Calculated properties

Ag₂HgS₂SeTeZr (space group P1)
functional: DFT (PBEsol)
min. optical phonon freq. at Γ (imag. as negative): 18.61 1/cm

Hf₄N₄OS (space group Cmmm)
functional: SevenNet-l3i5 (machine-learned potential)
bulk modulus B: 124 GPa